At the r2SCAN+rVV10 level, a PdCu3(111)/hexagonal BN(0001) stack (remark: this method failed a lab check: work of separation) shows a work of separation of 0.531 J/m².

According to r2SCAN+rVV10, BaO(001) (rock salt type) covered by Sn(100) (remark: this method failed a lab check: a work of adhesion's change between two substrates) has a work of separation of 0.670 J/m², a work of adhesion (at most twice the metal's surface energy) of 0.666 J/m² and a contact angle of 83.1 degrees.

At the r2SCAN+rVV10 level, P63/m Si3N4(10-10) on Fm-3m Li2Se(111) shows a work of separation of 1.93 J/m², a shortest distance across of 1.87 Å and an interface dipole of 3.92 eV.

According to r2SCAN+rVV10, Fm-3m Pt(100) on P-6m2 WN(10-12), fit 3 has a work of separation of 5.90 J/m², a shortest distance across of 2.65 Å and a contact potential of 1.41 eV.